compound, system, functional, remark, ¹⁷O NMR quadrupolar coupling parameter C_Q [MHz], EFG asymmetry parameter η
low-density amorphous InGaZnO4 (5.53 g/cm³), "O atom (bonded to 2 In and 2 Ga; 3.39 Å from the defect) at an O vacancy (charge 0; the missing O was bonded to 2 In and 1 Ga; nearest metals In at 1.5 Å, In at 2.0 Å, Ga at 2.9 Å, Ga at 3.2 Å and In at 3.2 Å)", DFT-r2SCAN, "such values missed their lab check; a learned potential made the glass; the sign means little, as η is near 1", 2.75, 0.98